First-principles data

When the titanium nitride Ti₃N₂ in R3̄c is calculated with PET-OMat-S (machine-learned potential), the E_form is -1.5 eV atom⁻¹.
We ran PBEsol on the magnesium tin selenide MgSnSe₃ in R3̄ and found that its E_form is -0.7 eV atom⁻¹.
When intermetallic ZrPdIn in Cmcm is calculated with AM05 (remark: doubtful: it includes the strain energy of another functional's geometry), the E_form is -0.6 eV atom⁻¹.
We ran PBEsol on CdZn₄S₂Se₃ in R3m and found that its E_form is -0.7 eV atom⁻¹.